Calculated properties

Q: What does transition-state theory on RPBE//r2SCAN+rVV10 give for the reaction O-H* + O-Mg(OH)* → (O)2Mg* + H2O (condensation; following O-H* + MgCp2 → O-Mg(C5H5)* + CpH and then O-Mg(C5H5)* + H2O → O-Mg(OH)* + CpH; the grafted Mg is bonded to one O and two OH of the surface) on hydroxylated α-Al2O3(0001), with 15.3 bridging OH per nm² (1.37 nm² cell) (remark: not checked against measurements; the products lie above the transition state)?
A: The log10 of the rate constant of crossing the barrier in s⁻¹ (100 °C) is 8.8, the log10 of the rate constant of crossing the barrier in s⁻¹ (200 °C) is 9.6, the log10 of the rate constant of crossing the barrier in s⁻¹ (300 °C) is 10.2 and the log10 of the rate constant of crossing the barrier in s⁻¹ (400 °C) is 10.5.

Task: estimate the G0W0@ωB97X-D3(BJ)//ωB97X-D3(BJ) result for gaseous CH3CF3 (name: 1,1,1-trifluoroethane).
Answer: binding energy of occupied level 1 (counted from the highest, with levels of like energy grouped) 14.1 eV, binding energy of occupied level 2 (counted from the highest, with levels of like energy grouped) 15.1 eV, binding energy of occupied level 3 (counted from the highest, with levels of like energy grouped) 15.2 eV, binding energy of occupied level 4 (counted from the highest, with levels of like energy grouped) 16.1 eV, binding energy of occupied level 5 (counted from the highest, with levels of like energy grouped) 16.9 eV and binding energy of occupied level 6 (counted from the highest, with levels of like energy grouped) 19.0 eV

Q: What does r2SCAN+rVV10 give for a heterobilayer of HfSSe over SnS2, stacked AbC AcB, with atomic planes S, Hf, Se from the bottom up in the upper layer (anion positions in capital letters, lowest plane first, strained to remove the lattice mismatch) (remark: not checked against measurements)?
A: The valence band maximum relative to the vacuum above (at Γ) is -6.112 eV, the share of the valence band maximum on layer 1 from the bottom is 0.00 %, the share of the valence band maximum on layer 2 from the bottom is 100 %, the conduction band minimum relative to the vacuum above (at M) is -5.264 eV, the share of the conduction band minimum on layer 1 from the bottom is 71 % and the share of the conduction band minimum on layer 2 from the bottom is 29 %.

Q: What does r2SCAN ΔSCF on r2SCAN+rVV10 geometries give for a Si atom (in Cl3Si; bonded to 3 Cl, and to O of the surface) of the adsorbed product of the step O-H* + SiCl4 → O-SiCl3* + HCl on Ge(100)-(2×1) with every dimer capped by one OH and one H, the OH groups aligned on one side of the row (areal coverage of 0.78 per square nanometer) (remark: its lab check passed, but had no case like this; the product may have lower forms)?
A: The core-level Si 2p3/2 binding energy (from the vacuum level of the adsorbate-free surface, calibrated to one measured line) is 108.14 eV.

Task: estimate the HSE06 result for the point defect Sn_Y in C-type O3Y2 (6-fold O-coordinated Y site, mean distance 2.28 Å, total magnetic moment 0 μB for q = -1 and 1 μB for q = -2) (remark: one charge is never the lowest (negative U); the host also self-traps holes; such values missed their lab check).
Answer: emission width at 0 K (hole capture at charge -2) 0.47 eV

Q: What does DD-RSH-CAM give for the point defect Ce_Mg in MgO2Zn in Pmc2_1, No. 26 (ordered phase of the alloy) (remark: not checked against measurements)?
A: The emission width at 300 K (hole capture at charge +1) is 0.78 eV.

Task: estimate the HISS result for a Ga_In-V_In pair in c-In2O3 (6-fold O-coordinated In site (mean distance 2.19 Å) and 6-fold O-coordinated In site (mean distance 2.19 Å), total magnetic moment 0 μB for q = -1 and 1 μB for q = -2, metastable configuration for q = -1) (remark: a lower electronic state was found; one charge is never the lowest (negative U); from an extrapolated curve; such values missed their lab check).
Answer: relaxation energy (charge -2, from the geometry of charge -1) 4.35 eV

Q: What does rev-vdW-DF2 give for the reaction HN(CH3)2* → N(CH3)2* + H* on Al-terminated γ-TiAl(110) precovered with 8.8 C per nm² (supercell area of 1.37 nm²) (remark: this method missed its lab check on clean surfaces' barriers; the surface itself rearranges; the layer rearranges into a lower form than its reference; an adsorbed state may be short-lived; the layer has a lower arrangement that the search missed; counts from the reactant's rearranged layer; may include a further rebuilding of the surface; the layer is metastable)?
A: The reverse activation barrier from the separately adsorbed products is 1.34 eV.

Task: estimate the r²SCAN result for vacancy-mediated migration of iridium in CoSi2 in Fm-3m, No. 225 (starting from Ir_Si + V_Si, lowest-energy pair with Ir moved to the Co site) (remark: not checked against measurements; an upper bound; a lower path may be missing; activation energies built on it missed their lab check).
Answer: migration barrier (in all three dimensions) 2.38 eV and top of the highest hop in which the guest moves (above the lowest guest-vacancy pair) 1.23 eV

Task: estimate the r2SCAN ΔSCF on r2SCAN+rVV10 geometries result for a C atom (in C12H33HfN4, which has no bond to the surface; bonded to 2 H, N and C; C-N 1.46 Å, C-C 1.51 Å) of reacted Hf(NEtMe)4 (turned into C12H33HfN4 (with H from the slab, with no bond to the surface)) on Ru(0001) with 1 ML of H in fcc sites (areal coverage of 0.63 per square nanometer) (remark: its lab check passed, but had no case like this; other products may be lower; the hole is probably overscreened in this small cell).
Answer: core-level C 1s binding energy (from the Fermi level, calibrated to one measured line) 286.00 eV

Task: estimate the HSE06 result for the point defect W_Ga in GaInO4Zn in P2/m, No. 10 (Ga and Zn ordered in rows, charge +1, spin 1, about Cs symmetry, nucleus: Ga with 5 O at 1.86 to 2.17 Å, 3.36 Å from the atom with the most spin, mean of 2 alike) (remark: the sign means little, as η is near 1).
Answer: quadrupole coupling eQVzz/h of ⁶⁹Ga -14.1 MHz and field-gradient asymmetry η 0.96

Task: estimate the ωB97X-D3(BJ) result for gaseous Pd(OH)(Me-amd) (name: (N,N'-dimethylacetamidinato)(hydroxo)palladium).
Answer: Pd-O distance 1.921 Å, shortest Pd-N distance (center to ligand) 1.976 Å, longest Pd-N distance (center to ligand) 2.061 Å, N-Pd-N angle 65 degrees, smallest N-Pd-O angle 110 degrees and largest N-Pd-O angle 174 degrees

Task: estimate the r²SCAN result for off-center Cl on Al's site in Al6Re in Cmcm (the 8g Al site).
Answer: relaxation volume (224-site supercell) 8.1 Å³, distance from the defect atom to the nearest Al atom 2.24 Å and displacement of the Cl defect atom from the center of its site 0.93 Å

Q: What does RPBE give for interstitial O next to a vacancy of Zr in Al3Zr in I4/mmm (D023 structure) (remark: not checked against measurements)?
A: The formation energy relative to that of O's most stable site (extreme Al-rich limit, where a native defect costs no energy) is 0.00 eV, the formation energy relative to that of O's most stable site (extreme Zr-rich limit, where a native defect costs no energy) is 1.69 eV and the formation energy relative to that of O's most stable site (chemical potentials midway between their two extremes) is 0.46 eV.

Q: What does r2SCAN+rVV10 give for free-standing GeO2 in the rutile structure (P42/mnm, (110) slab, thickness = 6 cation layers) (dopants in the second cation layer: 2 Sc for Ge and 1 O vacancy in a bare 2×1 cell of 36 Å²) (remark: not checked against measurements)?
A: The solution energy (taking up bixbyite Sc2O3 and giving off rutile GeO2) is 1.347 eV per Sc and the change on doping in the vacuum-level step (face near the dopants minus far face) is -2.15 eV.

Q: What does r2SCAN+rVV10//rev-vdW-DF2 give for the surface reaction CHOH_ads → COH_ads + H_ads on C54-type TiSi2(131) terminated by both Si and Ti atoms (axis convention a < b < c) (remark: not checked against measurements)?
A: The reaction energy (each species adsorbed separately) is 0.41 eV.

Q: What does r²SCAN give for tungsten substituting for cobalt at the coincidence interface between Si-terminated CoSi2(111) and Ru(0001) (solute coverage 1 atom per 0.86 nm², 7:13 coincidence cell, 5.2° rotation, Ru strained 2% and 2%) (remark: this method missed its lab check; an idealized interface, with no sites tried inside the Ru; the conductor would break within itself first)?
A: The Rice-Wang change in the work of separation per solute atom (negative if embrittling) (solute on the Ru fracture surface) is 2.11 eV and the change in the work of separation per area (solute on the Ru fracture surface) is 0.39 J/m².

Q: What does HISS give for Re on Al's site in wurtzite AlN in P63mc (net spin 2 μB at charge +2 and 1 μB at charge +1)?
A: The mass-weighted displacement ΔQ between the charge states (+2/+1) is 2.19 amu^½ Å and the largest displacement of an atom between the charge states (+2/+1) is 0.14 Å.

Task: estimate the r2SCAN-D4/SMD//B3LYP-D4 result for the solution-phase reaction HOCl + SiH3(GeH3) → HCl + GeH2(OH)(SiH3) (solvent: water) (1 molar in pure water, molecules treated as undissociated, explicit solvent omitted) (remark: checked against only a few measurements).
Answer: Gibbs energy of reaction at 25 °C -264.7 kJ/mol

Task: estimate the r2SCAN+rVV10 with HSE06 band edges + a polaron self-interaction correction result for the point defect F_i in MgSe2Zn in P-4m2, No. 115 (ordered phase of the alloy) (remark: a lower state may be missing; a charge may not be stable; the host's gap may be too narrow).
Answer: transition level above valence band (0/-1) 0.78 eV and transition level below conduction band (0/-1) 2.16 eV

Q: What does ωB97M-V/C-PCM//B3LYP-D4 give for the aqueous cleavage of the Sc-O bond of Sc(OH)2(H2O)-OSc(OH)2(H2O) (a cluster model of Sc2O3) by water (3 further explicit waters, in pure water, hydrolysis) (remark: this method missed its lab check; includes the metal's uptake of water; the metal may hold too few waters; forms with a further bridge, which can be much lower, were left out)?
A: The Gibbs energy of the reactant complex relative to the separated reactants (25 °C) is -94.6 kJ/mol, the Gibbs energy of the transition state relative to the separated reactants (Sc-O breaks, 25 °C) is -56.0 kJ/mol and the Gibbs energy of the product complex relative to the separated reactants (25 °C) is -67.3 kJ/mol.

Task: estimate the DD-r2SCAN result for Ge on Ga's site next to interstitial N in wurtzite GaN in P63mc (net spin 2 μB at charge +2 and 1 μB at charge +1) (remark: the pair isn't bound at some charges; such barriers missed their lab check, and real ones can be far lower).
Answer: Marcus capture barrier (electron capture at charge +2) 0.59 eV, classical capture barrier from the configuration-coordinate curves (hole capture at charge +1) 0.13 eV and Marcus capture barrier (hole capture at charge +1) 0.10 eV

Task: estimate the TASK on r2SCAN geometries result for Zn2SnO4 (P4122) doped with Ga on 3.12% of the Zn sites (7.7×10²⁰ cm⁻³) (neutral dopant in a periodic supercell, site coordinated by 6 O, undoped r2SCAN lattice parameters, site symmetry 2, without SOC) (remark: not checked against measurements; another form is close in energy, and other methods may prefer it).
Answer: shift of the valence band edge on doping (aligned at the host's cores) -0.023 eV, spectral weight kept by the valence band edge 92 %, share of the valence band edge on Ga 0.0 %, shift of the conduction band edge on doping (aligned at the host's cores) -0.093 eV, spectral weight kept by the conduction band edge 99 % and share of the conduction band edge on Ga 1.4 %

Task: estimate the r²SCAN result for Fe on Ga's site next to interstitial H in beta-Ga2O3 in C2/m (on the Ga site with 6 O neighbours at a mean 2.00 Å, net spin 5 μB at charge +1 and 4 μB at charge 0, in a metastable form at charge +1).
Answer: mass-weighted displacement ΔQ between the charge states (+1/0) 1.78 amu^½ Å and largest displacement of an atom between the charge states (+1/0) 0.43 Å

Q: What does rev-vdW-DF2 give for CF3CO* → CCF3* + O* on Ir(100) (remark: not checked against measurements)?
A: The reaction energy (each species adsorbed separately) is -0.25 eV.

Q: What does r²SCAN give for Zn migration by the vacancy mechanism in MoN in Pnma (on Mo's site, paired with a vacancy of Mo, axes b < c < a, rich limits set by the pure elements or spontaneous vacancies, ignoring other compounds) (remark: this method missed its lab check; the perfect host can distort, which makes this less sure; a structure wasn't relaxed in its final electronic state; diffusion in real samples may be far faster)?
A: The activation energy of diffusion with equilibrium vacancies (Mo-rich) is 3.50 eV and the activation energy of diffusion with equilibrium vacancies (N-rich) is 2.47 eV.

Task: estimate the r2SCAN with half a core hole result for an O atom (neighbours Ga at 1.85 Å (which has 4 O), Ga at 1.86 Å (4 O), In at 2.13 Å (5 O); 3.92 Å from the defect) at an O vacancy (charge 0; the missing O was bonded to 1 In and 3 Ga; nearest metals In at 1.8 Å, Ga at 2.0 Å, Ga at 2.3 Å, Ga at 2.3 Å and Zn at 3.5 Å) in amorphous In-Ga-Zn-O (In:Ga:Zn = 2:3:1) (remark: such values missed their lab check; a learned potential made the glass).
Answer: shift of the onset of the O K-edge absorption (relative to the same atom without the defect) 0.14 eV and shift of the centroid of the O K-edge absorption (relative to the same atom without the defect) -0.24 eV

Task: estimate the PBEsol result for the band of the antisymmetric N-H stretch of NH2 bonded to Si (the higher in wavenumber of 2 such; one mode per cell) at the reacting site before the step N-H* + HfCl4 → N-HfCl3* + HCl on amorphous Si3N4 with 4.3 NH2/nm² and 4.3 NH/nm² (1.2 nm² surface cell) (remark: not checked against measurements; one small patch, and a learned potential made the glass; rough, from few k-points).
Answer: infrared intensity (per cell, summed over both in-plane directions) 74 km/mol

Task: estimate the r2SCAN+rVV10 result for lithium- and phosphorus-codoped wurtzite AlN, with 8.33% and 8.33% of cation sites occupied, respectively (zero external stress, single Al40Li4P4N48 SQS cell, lowest-lying free (unconstrained) switching path found, 48-f.u. cell) (remark: not checked against measurements).
Answer: switching barrier 64.4 meV per formula unit

Task: estimate the r2SCAN + defect scattering theory result for an added Al atom in Al3Li in Pm-3m (having taken the site of one Li, which it pushed off) (remark: not checked against measurements; less reliable, as a host atom has left its site).
Answer: residual resistivity in the dilute limit 4.26 μΩ cm per at.%

Q: What does r2SCAN on a learned potential's geometries give for an added fluorine atom in amorphous Ta75Si25 (mean across supercells) (remark: a learned potential made the glass; too high, as those sites weren't relaxed in DFT)?
A: The median energy of its other sites above the most stable is 1.54 eV.

Task: estimate the HISS result for the point defect C_O in monoclinic O2Zr (3-fold Zr-coordinated O site, mean distance 2.09 Å, total magnetic moment 0 μB for q = +6 and 1 μB for q = +5) (remark: it has rearranged away from the named sites; one charge is never the lowest (negative U); an unsure charge correction; such values missed their lab check).
Answer: vertical emission energy if radiative (electron capture at charge +6) 0.91 eV and vertical photoionization energy (electron release from charge +5) 4.93 eV